DFT results

Formula, Space group, System, Method, Remark, ⁶⁹Ga isotropic hyperfine coupling [MHz], Axial hyperfine coupling constant b of ⁶⁹Ga (with A∥ = a + 2b) [MHz]
wurtzite GaN, P63mc, "Sc on Ga's site next to a vacancy of N, charge -1, spin 1, about Cs symmetry, nucleus: Ga with 4 N at 1.94 to 1.95 Å, 5.08 Å from the atom with the most spin", HSE06 hybrid DFT, the ground state is unsure; the isotropic part lacks core polarization, 38.7, 2.45